Calculated properties

crystal  symmetry  system  theory  remark  result
Ge(111) with a monolayer of H (one on each outermost Ge atom)  -  etch step (*Ge)SiH2F + HF(g) + H2O(g) → *GeH + H2O(g) + SiH2F2(g) (HF breaking the last Si-Ge back bond, with H2O as the proton's relay), cell area 1.25 nm²  r2SCAN+rVV10  -  zero-point correction to the activation barrier (from the adsorbed state) 0.01 eV; zero-point correction to the transition-state energy (relative to the separated reactants) 0.18 eV; zero-point correction to the co-adsorption energy of both molecules before reaction 0.17 eV; zero-point correction to the reaction energy (from the separated reactants to the separated products) 0.02 eV
rutile germanium dioxide  P42/mnm, No. 136  substitutional erbium impurity at the germanium site  DD-RSH-CAM  -  distance from the Er atom to its nearest neighbour, O (charge +1) 2.03 Å; displacement of the Er atom from the lattice site (charge +1) 0.39 Å; distance from the Er atom to its nearest neighbour, O (charge 0) 2.03 Å; displacement of the Er atom from the lattice site (charge 0) 0.29 Å; distance from the Er atom to its nearest neighbour, O (charge -1) 2.12 Å; displacement of the Er atom from the lattice site (charge -1) 0.02 Å
Si dangling bond back-bonded to two Si and one O near the HfO2/Si(001) interface  -  0.6 Å into the Si from interface 2, the lower (001) face of Si against HfO2, total charge 0, reaction: Si-H → bare Si + H on a nearby anion  hybrid DFT (HSE06)  one path at one site in one model; this method missed its lab check  forward barrier 1.57 eV; reverse barrier 0.21 eV; reaction energy (final less initial state) 1.36 eV
fluorite calcium fluoride  -  vacant F site (Va_F), total spin moment of 0 μB in the +1 charge state and 1 μB in the 0 charge state  HISS  such values missed their lab check  relaxation energy (charge +1, from the geometry of charge 0) 2.01 eV; Huang Rhys factor (charge +1, from the geometry of charge 0) 58; effective phonon energy (charge +1, along the +1/0 configuration coordinate) 30 meV; relaxation energy (charge 0, from the geometry of charge +1) 2.00 eV; Huang Rhys factor (charge 0, from the geometry of charge +1) 53; effective phonon energy (charge 0, along the +1/0 configuration coordinate) 33 meV
(111) surface of MgO, hydroxylated with 13.1 bridging OH per nm²  -  band of the rock of CH3 bonded to N (mixed with the antisymmetric N-C stretch of CH3 bonded to N; the 3rd highest in wavenumber of 3 such; 6 modes per cell) at the reacting site after the step O-H* + Hf(NMe2)4 → O-Hf(NMe2)3* + HNMe2, 0.9 nm² surface cell  DFT (PBEsol)  such values missed their lab check in r2SCAN+rVV10; the product may have lower forms  harmonic wavenumber (intensity-weighted mean) 1038 cm-1
m-hafnia  -  N–Zr defect pair (N_O–Zr_Hf), charge 0, spin 1/2, on the O site with 3 Hf at a mean 2.08 Å, about C1 symmetry, nucleus: Zr with 6 O at 2.04 to 2.25 Å and 1 N at 2.19 Å, part of the defect, 2.19 Å from the atom with the most spin  hybrid DFT (HSE06)  this charge is never the stable one; the isotropic part is numerically unsure by about 3 MHz; the isotropic part lacks core polarization  isotropic ⁹¹Zr hyperfine coupling a 10.0 MHz
a-InGaZnO (In:Ga:Zn = 2:3:1)  -  In atom (with a share of the trapped electrons; neighbours O at 2.12, 2.18, 2.25 and 2.54 Å; nearest metal Zn at 3.33 Å; 2.82 Å from the defect) at interstitial H (charge -1; as a hydroxyl; nearest metals Ga at 2.3 Å, In at 2.7 Å, In at 2.8 Å, In at 3.1 Å and Ga at 3.2 Å)  DFT (r2SCAN)  a learned potential made the glass; it may ionize in a larger cell; metals trap two of the electrons, and in HSE06 such forms are almost never as stable as charge +1  gain of s electrons in the atom's sphere (relative to the same atom without the defect) 0.19
reaction Co(Me-amd)2(g) + 1/2 CH3OH(g) → Co(s) + 4 HCN(g) + 1/2 CO(g) + 4 CH4(g)  -  Me-amd: N,N'-dimethylacetamidinate  rev-vdW-DF2  this method missed its lab check, putting depositions too far uphill  electronic reaction energy 2.99 eV; reaction free energy with each gas at 1 bar (200 °C) -2.39 eV; reaction free energy with each gas at 1 bar (300 °C) -3.38 eV; reaction free energy with each gas at 1 bar (400 °C) -4.35 eV